Computed values

## decomposition of surface-bound CH$_{3}$CH$_{2}$I to surface-bound CH$_{2}$CH$_{2}$I and H on Ru(0001) with 4.9 coadsorbed I atoms per nm², in-plane cell area 1.02 nm²
harmonic transition-state theory on optB88-vdW//rev-vdW-DF2 results
remark: the same calculation in rev-vdW-DF2 missed its lab check on clean surfaces' barriers; an adsorbed state may be short-lived
log10 of the backward rate constant in s⁻¹ (300 °C, per site at unit coverages): 7.9

## amorphous 2:1:3 indium-gallium-zinc oxide, O atom (bonded to 2 In and 2 Zn at 1.94 to 2.27 Å), quenched, defect-free, sample ID 4
LAK on r²SCAN geometries results
remark: such values missed their lab check; a learned potential made the glass; the sign means little, as η is near 1
quadrupole coupling C_Q of ¹⁷O: -2.42 MHz

## solution-phase equilibrium [Mg(C$_{2}$H$_{3}$O$_{2}$)(H$_{2}$O)$_{5}$]⁺ ⇄ [Mg(C$_{2}$H$_{3}$O$_{2}$)(OH)(H$_{2}$O)$_{4}$] + H⁺ (solvent: water), ligand, in any protonation state: acetate
ωB97M-V/SMD//B3LYP-D4 with 12 explicit outer waters results
remark: this method missed its lab check; the method's mean absolute error on like measurements is 1.6 log units
pKa at 25 °C: 10.5
standard Gibbs energy of reaction at 25 °C: 59.9 kJ/mol

## pristine monoclinic HfO$_{2}$($\bar{1}$11), F atom (bonded to C, and to Hf of the surface) of intact adsorbed hexafluorobutadiene, adsorbate coverage of 0.76 per nm²
PBEsol ΔSCF on r²SCAN+rVV10 geometries results
remark: its lab check passed, but had no case like this; at best metastable, as a reacted form is lower
core-level F 1s binding energy (from the vacuum level of the adsorbate-free surface, calibrated to one measured line): 691.68 eV

## atomic F on IrSi(011) (axes b < a < c, Si-terminated) already carrying 5.1 F per square nanometre, in-plane cell area 1.57 nm²
r²SCAN+rVV10//rev-vdW-DF2 results
remark: the same calculation in rev-vdW-DF2 missed its lab check on clean surfaces; the surface itself rearranges; the layer rearranges into a higher form than its reference, and a lower one may exist; an adsorbed state may be short-lived
adsorption energy (negative if bound): -3.77 eV
change in adsorption energy from the clean surface (positive if weaker): 1.72 eV

## CH3CHCH adsorbed on Al/Ru-terminated RuAl(110)
r²SCAN+rVV10//rev-vdW-DF2 results
remark: the same calculation in rev-vdW-DF2 missed its lab check; some starts fell apart, so it may be short-lived; the slab's lower magnetic state isn't used
formation energy (against CH4(g) and H2(g)): 2.09 eV

## niobium(III) nitride (P$\bar{6}$m2, #187), Bi diffusing by the vacancy mechanism, N-substitutional, in a pair with V_N, rich limits at Δμ$_{i}$ = 0 or zero vacancy formation energy, whichever is reached first, without other compounds
PBEsol on r²SCAN geometries results
remark: the same calculation in r2SCAN missed its lab check; an upper bound; diffusion in real samples may be far faster
activation energy of diffusion with equilibrium vacancies (Nb-rich): 5.22 eV
activation energy of diffusion with equilibrium vacancies (N-rich): 7.88 eV

## C (Fd-3m), Pt on C's site, net spin 3 μB at charge -1 and 2 μB at charge -2
DD-r²SCAN + one-dimensional multiphonon theory with HSE06 coupling results
remark: such values missed their lab check badly, and real capture can be far faster
direct multiphonon capture cross-section at 300 K (electron capture at charge -1): 7.9e-19 cm²